First-principles data

vdW-DF3-opt2 gives NaLiBeGeSe4 (I-4) (remark: doubtful: the cell and its end members may not have kept one structure) an energy of mixing from Na2BeGeSe4 and Li2BeGeSe4 in the I-4 structure of 12.81 meV/atom.